- beta-NiB₄O₇: r2SCAN+U and HSE06 low-frequency dielectric constant 7.1
- SrInF5 (C2/c): r²SCAN low-frequency dielectric constant 6.3
- hexagonal CuAuGa₂O₄ (P-6m2): r²SCAN low-frequency dielectric constant 10.9
- triclinic BaMnP₂O₇ (P-1): r2SCAN+U and HSE06 low-frequency dielectric constant 8.9
- hexagonal perovskite Ba₅Nb₄O₁₅: r²SCAN low-frequency dielectric constant 73.3 [measured: static permittivity 39 (ceramic, at microwave frequency)]
- Na6PbO5 (I4mm): r²SCAN low-frequency dielectric constant 8.2
- trigonal Li₁₄P₂O₃N₆ (P-3): r²SCAN low-frequency dielectric constant 8.3
- rhombohedral CaIn₂ZrO₆ (R3): r²SCAN low-frequency dielectric constant 13.8
- monoclinic Ag₂GeF₆ (P2₁/c): r²SCAN low-frequency dielectric constant 6.1
- Ag5(PO4)Te (P4/nmm): r²SCAN low-frequency dielectric constant 13.4
- triphylite (LiFePO₄): r2SCAN+U and HSE06 low-frequency dielectric constant 8.2
- monoclinic CrPS₄ (C2/m): r2SCAN+rVV10 and PBEsol+U low-frequency dielectric constant 9.6
- orthorhombic Cs₂S₂ (Immm): r2SCAN and r2SCAN+rVV10 low-frequency dielectric constant 5.1
- monoclinic GaSi₃C₃N (Pm): r²SCAN low-frequency dielectric constant 10.2
- orthorhombic NaGe₂N₃ (Cmc2₁): r²SCAN low-frequency dielectric constant 9.1
- monoclinic Bi₂MgRuO₆ (P2₁/c): r2SCAN and HSE06 low-frequency dielectric constant 39.9
- hexagonal NiO₂ (P6₃mc): r2SCAN+U and r2SCAN+U+rVV10 low-frequency dielectric constant 12.6
- tetragonal CaV₄O₉ (P4/n): PBEsol+U low-frequency dielectric constant 8.3
- rhombohedral Al₂VO(BO₃)₂ (R32): r2SCAN+U and HSE06 low-frequency dielectric constant 5.0
- rhombohedral BaFe₂O(BO₃)₂ (R32): r2SCAN+U and HSE06 low-frequency dielectric constant 6.9
- La4Bi2O9 (P1): r²SCAN low-frequency dielectric constant 17.9
- monoclinic Pr₂NiZrO₆ (P2₁/c): r2SCAN+U and HSE06 low-frequency dielectric constant 20.5
- monoclinic BaSiSe₃ (C2/m): r2SCAN and r2SCAN+rVV10 low-frequency dielectric constant 14.2
- monoclinic MgCoMnO₄ (P2/m): r2SCAN+U and HSE06 low-frequency dielectric constant 10.6